Formula & Case & Method & Remark & N 1s BE (vs. E_vac of the adsorbate-free surface, one-point calibration to experiment) [eV] & N 1s BE shift from the substrate signal [eV] \\
\hline
β-Si3N4(0001) slab terminated by 6.0 NH2 and 6.0 NH per square nanometer of surface & surface N atom (bonded to H and Si, and to Si of the adsorbate; accepting an H bond from N, donating an H bond to N; level with the adsorbate-free surface's top heavy atom) beside the adsorbed product of the step N-H* + SiPh(OMe)3 → N-SiPh(OMe)2* + MeOH, θ = 0.67 nm⁻² & PBEsol ΔSCF on r²SCAN+rVV10 geometries & its lab check passed, but had no case like this; the product may have lower forms & 401.45 & 0.90 \\